HSE predicts that substitutional Si on the As site (SiAs) (6-fold site) in a sheet of arsenic triselenide (As2Se3) (6.25% Si-doped) has a calculated largest energy gap near the Fermi level of 0.791 eV and a highest spin moment of any atom of 0.074 μB.
GW (G0W0 from r2SCAN) gives substitutional S on the O site (SO) in N1 O1 P1 [Cc, #9] (1-in-12 replacement) a calculated largest energy gap near the Fermi level of 7.197 eV and a calculated HOMO-LUMO gap of 7.197 eV.